Compound & Case & Method & Remark & Interaction energy (0.125 Å apart) [eV] & Interaction energy (0.15 Å apart) [eV] & Interaction energy (0.2 Å apart) [eV] & Interaction energy (0.25 Å apart) [eV] & Interaction energy (0.3 Å apart) [eV] & Interaction energy (0.35 Å apart) [eV] \\
\hline
an isolated pair of neutral Al and K atoms & lowest electronic state found, relative to the separate atoms & scalar-relativistic r2SCAN & not checked against measurements & 12266.0 & 8946.2 & 5161.1 & 3242.6 & 2197.3 & 1587.8 \\